Calculated properties

Calculations on SiBiTe$_{3}$ in #162 with DFT-LDA yield a m$_{e}$* of 0.17 m_e.
With rVV10, we obtain for a sheet of CaPS3 in R-3 (2 layers) a m$_{e}$* of 0.65 m_e.
With DFT (PBEsol), we obtain for Sr$_{3}$CoC$_{3}$P$_{2}$N in #6 a m$_{e}$* of 1.80 m_e.
As measured, TiO2 (anatase, I41/amd) has an electron mass of 1 m_e (smallest effective mass, slightly oxygen-deficient). With r2SCAN meta-GGA, we obtain for rutile TiO2 in P42/mnm (remark: doubtful) a m$_{e}$* of 0.89 m_e.
With AK13, we obtain for Rb$_{2}$BaCd$_{2}$S$_{4}$ in #12 a m$_{e}$* of 0.73 m_e.
Calculations on Pb$_{6}$S$_{2}$TeSe$_{3}$ in #5 with BEEF-vdW (remark: doubtful) yield a m$_{e}$* of 0.15 m_e.
With DFT-LDA, we obtain for TeP$_{2}$O$_{6}$F$_{2}$ in #147 a m$_{e}$* of 1.21 m_e.
With r2SCAN meta-GGA, we obtain for monoclinic fergusonite LuNbO$_{4}$ (remark: doubtful) a m$_{e}$* of 1.62 m_e.
With r²SCAN+D3(BJ)-ATM, we obtain for AuSnInSe3 in Cmcm (remark: doubtful) a m$_{e}$* of 0.24 m_e.
Calculations on a 2D form of Ga$_{4}$Se$_{3}$S in #12 (number of layers: 2) with r²SCAN+rVV10 yield a m$_{e}$* of 0.27 m_e.
Calculations on K$_{2}$TeBr$_{4}$I$_{2}$ in #12 with GAM yield a m$_{e}$* of 0.67 m_e.
With HSE12s, we obtain for KCdBiCl$_{6}$ in #149 a m$_{e}$* of 1.06 m_e.